Ca2SnI6 (P-31m), at 300 K by r²SCAN+rVV10 => phonon thermal conductivity 0.96 W/mK, kL (no isotope scattering) 0.97 W/mK, polycrystalline lattice thermal conductivity (100 nm grain size) 0.79 W/mK, thermal diffusivity due to phonons 0.96 mm²/s, volumetric heat capacity at constant volume 1.00 MJ/(m³ K), specific-heat-weighted anharmonic phonon linewidth in percent of frequency 2.8
ordered BaTe0.25S0.75 (Cmmm, #65), absolute temperature 300 K by r²SCAN+rVV10 => phonon thermal conductivity along the a axis 3.0 W/mK, κph ∥ b 2.5 W/mK, c-axis lattice thermal conductivity 3.2 W/mK